{"compound": "4H-SiC", "system": "Fe_i, 4H structure, charge-neutral defects at 1e20 cm⁻³, 2 unpaired spins each, mean over crystal directions", "method": "PBEsol (partly with r²SCAN force constants) + T-matrix and Boltzmann transport", "remark": "the same calculation in r2SCAN missed its lab check; leaves out scattering by the defect's spin or reorientation; from a small supercell, whose images affect the defect strongly; rough, as its distortion may be an artifact of one k-point", "reduction of the lattice thermal conductivity at 300 K [%]": 64, "added thermal resistivity at 300 K [m K/kW]": 4.3}
{"compound": "α-Al2O3", "system": "Na_Al, -2 charge state, 1 × 10²⁰ defects per cm³, excluding scattering by free carriers, isotropic average", "method": "r²SCAN + T-matrix and Boltzmann transport", "remark": "this method missed its lab check on dopants that give free carriers; the defect's scattering is probably a little low", "reduction of the lattice thermal conductivity at 300 K [%]": 14, "added thermal resistivity at 300 K [m K/kW]": 4.1}
{"compound": "GaInZnO4", "space_group": "R3m", "system": "Sn_Ga, ordered host, defect charge +1, defect density 1E20/cm³, carrier scattering of phonons omitted, direction-averaged", "method": "PBEsol (partly with r²SCAN force constants) + T-matrix and Boltzmann transport", "remark": "the same calculation in r2SCAN missed its lab check on dopants that give free carriers; the defect's scattering is probably a little low; the real, disordered material conducts heat much less well; probably a little high, from the phonon mesh", "reduction of the lattice thermal conductivity at 300 K [%]": 6.5, "added thermal resistivity at 300 K [m K/kW]": 3.0}
{"compound": "zincblende GeSi", "space_group": "F-43m", "system": "Ni_i, ordered cell, neutral defect density 1e20 cm⁻³", "method": "HSE06 (partly with r²SCAN force constants) + T-matrix and Boltzmann transport", "remark": "the same calculation in r2SCAN missed its lab check; the real, disordered material conducts heat much less well; rough, as an atom is too loosely held to be harmonic", "reduction of the lattice thermal conductivity at 300 K [%]": 56, "added thermal resistivity at 300 K [m K/kW]": 9.4}
{"compound": "diamond cubic Si", "space_group": "Fd-3m", "system": "Ga_Si, charge state -1, free-carrier scattering neglected, defect concentration 1 × 10²⁰ cm⁻³", "method": "PBEsol (partly with r²SCAN force constants) + T-matrix and Boltzmann transport", "remark": "the same calculation in r2SCAN missed its lab check on dopants that give free carriers", "reduction of the lattice thermal conductivity at 300 K [%]": 38, "added thermal resistivity at 300 K [m K/kW]": 4.7}
{"compound": "cubic BAs", "space_group": "F-43m", "system": "Al_i, charge state +1, free-carrier scattering neglected, defect concentration 1 × 10²⁰ cm⁻³", "method": "r²SCAN + T-matrix and Boltzmann transport", "remark": "this method missed its lab check on dopants that give free carriers; rough, as its electronic state depends on the k-points", "reduction of the lattice thermal conductivity at 300 K [%]": 91, "added thermal resistivity at 300 K [m K/kW]": 7.3}
{"compound": "diamond-cubic Ge", "system": "Zn_Ge, charge state -2, free-carrier scattering neglected, defect concentration 1 × 10²⁰ cm⁻³", "method": "PBEsol (partly with r²SCAN force constants) + T-matrix and Boltzmann transport", "remark": "the same calculation in r2SCAN missed its lab check on dopants that give free carriers; the host's gap nearly or wholly closes in this functional; sensitive to a small gap between the defect's levels", "reduction of the lattice thermal conductivity at 300 K [%]": 24, "added thermal resistivity at 300 K [m K/kW]": 6.3}
{"compound": "diamond (C)", "system": "Zn_i, charge state +2, free-carrier scattering neglected, defect concentration 1 × 10²⁰ cm⁻³", "method": "r²SCAN + T-matrix and Boltzmann transport", "remark": "this method missed its lab check on dopants that give free carriers; may not be converged in the phonon mesh", "reduction of the lattice thermal conductivity at 300 K [%]": 87, "added thermal resistivity at 300 K [m K/kW]": 2.9}
{"compound": "wurtzite AlN", "system": "Ir_Al, +2 charge state, 1 × 10²⁰ defects per cm³, excluding scattering by free carriers, isotropic average", "method": "PBEsol (partly with r²SCAN force constants) + T-matrix and Boltzmann transport", "remark": "the same calculation in r2SCAN missed its lab check on dopants that give free carriers; the defect's scattering is probably a little low; from a small supercell, whose images affect the defect strongly", "reduction of the lattice thermal conductivity at 300 K [%]": 71, "added thermal resistivity at 300 K [m K/kW]": 8.0}
{"compound": "cubic BN", "system": "P_i, charge state +1, free-carrier scattering neglected, defect concentration 1 × 10²⁰ cm⁻³", "method": "PBEsol (partly with r²SCAN force constants) + T-matrix and Boltzmann transport", "remark": "the same calculation in r2SCAN missed its lab check on dopants that give free carriers; the defect's scattering is probably a little low", "reduction of the lattice thermal conductivity at 300 K [%]": 72, "added thermal resistivity at 300 K [m K/kW]": 2.9}
{"compound": "c-BP", "system": "W_B, charge state -1, free-carrier scattering neglected, defect concentration 1 × 10²⁰ cm⁻³", "method": "HSE06 (partly with r²SCAN force constants) + T-matrix and Boltzmann transport", "remark": "the same calculation in r2SCAN missed its lab check on dopants that give free carriers; from a small supercell, whose images affect the defect strongly", "reduction of the lattice thermal conductivity at 300 K [%]": 78, "added thermal resistivity at 300 K [m K/kW]": 6.6}
{"compound": "B1 MgO", "system": "Fe_i, charge state +2, 4 unpaired electrons, free-carrier scattering neglected, defect concentration 1 × 10²⁰ cm⁻³", "method": "HSE06 (partly with r²SCAN force constants) + T-matrix and Boltzmann transport", "remark": "the same calculation in r2SCAN missed its lab check on dopants that give free carriers; the defect's scattering is probably a little low; leaves out scattering by the defect's spin or reorientation", "reduction of the lattice thermal conductivity at 300 K [%]": 43, "added thermal resistivity at 300 K [m K/kW]": 14}